cubic PtSnSe [P213]; PET-OMat-S (machine-learned potential); atomic volume 21.5 Å^3/atom
tetragonal CoNiCu [I4mm], (110) surface plane, 5.2-Å-thick slab; PBE; WF 4.56 eV
orthorhombic Sc2GaN3 [Immm], (010) surface plane, 6.7-Å-thick slab; PBE; computed band gap 0.99 eV
orthorhombic YScAlN3 [Pmmm]; PBE (remark: doubtful: the cell and its end members may not have kept one structure); mixing energy relative to YSc2N3 and YAl2N3 in the Pmmm structure 17.99 meV/atom
rhombohedral Li3NbTeS3 [R3m]; PBE; longitudinal wave velocity of the polycrystalline aggregate 2.812 km s⁻¹; isotropic aggregate VS 1.623 km s⁻¹; Debye temperature (elastic) 172.2 K
monoclinic GaAlB2N4 [Cm], (010) surface plane, 4.2-Å-thick slab; PBE+D3(BJ); valence band maximum below the vacuum level 5.46 eV
triclinic ordered Hf0.5Zr0.5N [P-1], phosphorus-on-nitrogen substitution (next to 4 Hf and 2 Zr), 1 of 16 replaced; PBE (remark: doubtful); substitution energy 2.91 eV
CdZnSSe [P3m1]; PET-OMAD-S (machine-learned potential); atomic volume 23.5 Å^3/atom
Al2PSb [Cm], (010) surface, 4.1 Å film; PET-MAD-S 1.6 (machine-learned potential); surface energy γ 0.59 J/m2
D1a MoNi4; PBE; ΔEf -0.09 eV atom⁻¹
orthorhombic Ta2CSe [Imm2], (010) surface plane, 6.4-Å-thick slab; PBEsol; average nearest-neighbour interatomic distance 2.211 Å; slab thickness between the outermost nuclei 8.118 Å; closest atom–atom distance 2.056 Å
orthorhombic Fe2PtNi [Pmmm], (110) surface plane, 6.4-Å-thick slab; WC (remark: doubtful: it includes the strain energy of another functional's geometry); surface energy γ 2.40 J/m2